Computed values

compound & symmetry & case & method & result \\
\hline
Mg3 S4 Sn1 & P4/mmm, no. 123 & under +1.8% shear between [100] and [001] & r2SCAN & lowest optical phonon at the zone centre (negative if imaginary) 68.92 cm⁻¹ \\
B1 In2 P3 & I$\bar{4}$m2, no. 119 & - & PET-OMAD-S (machine-learned potential) & lowest optical phonon at the zone centre (negative if imaginary) 53.61 cm⁻¹; mean lattice thermal conductivity at 300 K 14.00 W/(m K); lattice thermal conductivity across the c axis at 300 K 16.19 W/(m K); mean lattice thermal conductivity at 300 K with a single isotope of each element 14.09 W/(m K) \\
Al1 O4 W1 & C2/m, no. 12 & (010) biaxial strain, ε = +0.5% & r2SCAN & lowest optical phonon at the zone centre (negative if imaginary) 157.3 cm⁻¹ \\
LaAlH6 & Fm-3m & - & AM05 & lowest optical phonon at the zone centre (negative if imaginary) -230.5 cm⁻¹ \\
F6 In1 Na1 Sn1 & P312, no. 149 & - & PBEsol & lowest optical phonon at the zone centre (negative if imaginary) 51.13 cm⁻¹; mean electronic relative permittivity 2.551; long-wavelength refractive index (mean over directions) 1.597; birefringence (extraordinary less ordinary index) 0.028 \\
C2 Ca1 & P4$_{2}$/mnm, no. 136 & - & BEEF-vdW & lowest optical phonon at the zone centre (negative if imaginary) -68.86 cm⁻¹ \\
B4 Ni1 & R$\bar{3}$m, no. 166 & (0001) biaxial strain, ε = -2% & HSE06 & lowest optical phonon at the zone centre (negative if imaginary) 293.1 cm⁻¹ \\
ordered Rb$_{0.5}$Cs$_{0.25}$K$_{0.25}$AgS & C2/m, no. 12 & (100) biaxial strain, ε = +2% & HISS & lowest optical phonon at the zone centre (negative if imaginary) 45.76 cm⁻¹ \\
Fe1 Hf2 Mn3 & R$\bar{3}$m, no. 166 & uniaxial strain ε = +2% along [0001] & SevenNet-l3i5 (machine-learned potential) & lowest optical phonon at the zone centre (negative if imaginary) 98.57 cm⁻¹ \\
TlYTe2 & R3m & - & HSE06 & lowest optical phonon at the zone centre (negative if imaginary) 41.17 cm⁻¹ \\
HfRh2Ni & P4/mmm & - & MACE-MPA-0 (machine-learned potential) & lowest optical phonon at the zone centre (negative if imaginary) 109.3 cm⁻¹ \\
Au2HgSnSeTe3 & Cm & - & PBEsol & lowest optical phonon at the zone centre (negative if imaginary) 13.96 cm⁻¹ \\
MgSc2GeO6 & R3 & - & PBEsol & lowest optical phonon at the zone centre (negative if imaginary) 201.4 cm⁻¹; mean electronic relative permittivity 4.341; long-wavelength refractive index (mean over directions) 2.083; birefringence (extraordinary less ordinary index) -0.057 \\
ordered Cd$_{0.25}$Zn$_{0.75}$S$_{0.5}$Se$_{0.5}$ & Amm2, no. 38 & cell parameters taken from MgZn$_{3}$S$_{2}$Se$_{2}$ & r2SCAN & lowest optical phonon at the zone centre (negative if imaginary) 39.48 cm⁻¹; mean electronic relative permittivity 5.955; long-wavelength refractive index (mean over directions) 2.440 \\
As2 Ca1 Ir2 & I4/mmm, no. 139 & cell parameters taken from SrIr$_{2}$As$_{2}$ & PBEsol & lowest optical phonon at the zone centre (negative if imaginary) 77.00 cm⁻¹ \\
Al2 As3 Ga1 & Immm, no. 71 & - & LDA & lowest optical phonon at the zone centre (negative if imaginary) 79.52 cm⁻¹ \\
At1 H4 N1 & Imm2, no. 44 & (001) biaxial strain, ε = +2% & PBEsol & lowest optical phonon at the zone centre (negative if imaginary) -109.6 cm⁻¹; mean electronic relative permittivity 3.261; long-wavelength refractive index (mean over directions) 1.806 \\
La1 Rh2 Zn3 & P6/mmm, no. 191 & uniaxial strain ε = -1% along [1$\bar{1}$00] & PBEsol & lowest optical phonon at the zone centre (negative if imaginary) 85.74 cm⁻¹ \\
Ag1 Au2 Ca1 Zn2 & P$\bar{3}$m1, no. 164 & (0001) biaxial strain, ε = -1% & HSE06 & lowest optical phonon at the zone centre (negative if imaginary) 57.34 cm⁻¹ \\
Ba2Pd & I4/mmm & on the lattice of Sr2Pd & PBEsol & lowest optical phonon at the zone centre (negative if imaginary) 45.13 cm⁻¹ \\
Se2 Te1 Zn3 & Imm2, no. 44 & (001) biaxial strain, ε = +1.5% & r2SCAN & lowest optical phonon at the zone centre (negative if imaginary) 62.74 cm⁻¹; mean electronic relative permittivity 6.972; long-wavelength refractive index (mean over directions) 2.640 \\
Ba1 Mg1 Mo1 O6 Sr1 & F$\bar{4}$3m, no. 216 & at p = 20 GPa & AM05 & lowest optical phonon at the zone centre (negative if imaginary) -61.43 cm⁻¹; mean electronic relative permittivity 5.023; long-wavelength refractive index (mean over directions) 2.241; birefringence (extraordinary less ordinary index) 0.000 \\
Al7 Pd5 & I4mm, no. 107 & - & r2SCAN & lowest optical phonon at the zone centre (negative if imaginary) 110.1 cm⁻¹ \\
In1 Pd2 Zn1 & Fm$\bar{3}$m, no. 225 & - & rVV10 & lowest optical phonon at the zone centre (negative if imaginary) 106.6 cm⁻¹ \\